When a NbPt2 contact to AlGaSb2 (001) is calculated with DFT-r2SCAN, the interface energy is 0.27 J/m².

When P3121 GaPO4(0001) on P63/mmc BaAgSb(0001) is calculated with r²SCAN+rVV10 with HSE06 band edges, the valence offset (film less substrate) is -5.04 eV and the conduction offset (film less substrate) is 1.32 eV.

We ran r²SCAN+rVV10 with dielectric-dependent hybrid r²SCAN band edges on ZnTe (100)/cubic CdS (100), coincidence cell 2 and found that its valence offset (film less substrate) is 1.51 eV.

When Ta3Sn on 4H-SiC(0001) is calculated with DFT-r2SCAN, the interface energy is 1.54 J/m².

We ran r²SCAN+rVV10 on YOF (01-12)/Mo (111) (remark: an idealized interface; this method failed its lab check) and found that its inverse interface capacitance with relaxed ions is -1.2 m²/F and its added equivalent oxide thickness with relaxed ions is -0.4 Å.

When a RhIn contact to InGaP2 (001) is calculated with DFT-r2SCAN, the interface energy is 0.67 J/m².

We ran r²SCAN+rVV10 on Sr3P2O8 (01-12)/CaTiO3 (100) and found that its work of separation is 1.30 J/m², its shortest distance across is 2.32 Å and its interface dipole is -0.34 eV.

When a crystalline Ir3Al/a-HfSiO4 stack, interfacial oxygen 4.5 nm⁻² is calculated with DFT-r2SCAN (remark: a learned potential made the glass), the work function of the parted electrode is 5.214 eV and the unrelaxed work of separation is 1.656 J/m².

When YGe (001)/BP (110) is calculated with r²SCAN+rVV10 (remark: this method failed a lab check: work of separation), the work of separation is 1.61 J/m².

When a ZrC (100) contact to Ba2NF (0001) is calculated with r²SCAN+rVV10 with HSE06 band edges (remark: this method failed a lab check: a barrier's change between two metals on one substrate), the electron barrier is 1.25 eV and the hole barrier is 0.59 eV.

When a LaCu2 contact to SiGe (001) is calculated with DFT-r2SCAN, the interface energy is -1.40 J/m².

We ran r²SCAN+rVV10 with HSE06 band edges on Ca2Ge (100)/ScVO4 (110) and found that its valence offset (film less substrate) is 3.80 eV and its conduction offset (film less substrate) is 0.35 eV.

When a-Y0.9Nb0.1O1.6 on a 1L-WSe2 substrate is calculated with dielectric-dependent PBE0 (remark: a learned potential made the glass; this method failed its lab check), the computed insulator gap is 5.697 eV.

When amorphous SiO2/largely crystalline HfO2 with a layer of Dy-W oxide containing 50% Dy and 50% W is calculated with r²SCAN with HSE06's opening (remark: a learned potential made the glass; 4f levels left out), the computed slab gap is 4.105 eV.

We ran r²SCAN+rVV10 on P4/mbm Ta3B2(111) on P63/mmc PdTe(10-10) and found that its work of separation is 2.91 J/m², its shortest distance across is 2.26 Å and its contact potential is -0.63 eV.

We ran r²SCAN+rVV10 with HSE06 band edges on CdSiAs2 (101)/Mg3Nb6O11 (01-12) and found that its valence offset (film less substrate) is 0.40 eV and its conduction offset (film less substrate) is 0.68 eV.

We ran r²SCAN with HSE06 band edges on a TaB2 contact to Ge (110) (remark: this method failed its lab check) and found that its electron barrier is 0.44 eV and its hole barrier is 0.21 eV.

We ran r²SCAN with hybrid band edges on amorphous AlDyO3 on 4H-SiC (remark: a learned potential made the glass; this method failed a lab check: barrier for electrons; 4f levels left out) and found that its electron barrier is 0.665 eV.

When ZnSnP2 (110)/Si (110) is calculated with r²SCAN+rVV10 with HSE06 band edges (remark: not checked against measurements), the valence offset (film less substrate) is -0.20 eV and the conduction offset (film less substrate) is 0.40 eV.

When ScSn2 on InP(001) is calculated with DFT-r2SCAN, the interface energy is 0.01 J/m².

We ran r²SCAN with HSE06 band edges on a MgLa contact to SiGe (001) (remark: this method failed its lab check) and found that its electron barrier is 0.20 eV and its hole barrier is 0.83 eV.

When Pm-3m AuZn(110) on P2/c GdTaO4(010) is calculated with r²SCAN+rVV10 (remark: this method failed a lab check: work of separation), the work of separation is 0.82 J/m².

When Ta3N5 (001)/MgAl2Se4 (0001) is calculated with r²SCAN+rVV10 with HSE06 band edges, the valence offset (film less substrate) is 0.78 eV and the conduction offset (film less substrate) is 1.06 eV.

When an Y5Ge3 contact to GaAs (001) is calculated with r²SCAN with HSE06 band edges (remark: this method failed its lab check), the electron barrier is 0.29 eV and the hole barrier is 0.93 eV.